Cl adatom on fcc Rh(110), one per surface cell, slab cell with in-plane area A = 123 Å^2
functional: r2SCAN meta-GGA
mean Rh-Cl nearest-neighbour distance for bonds between added atoms and the substrate: 2.37 Å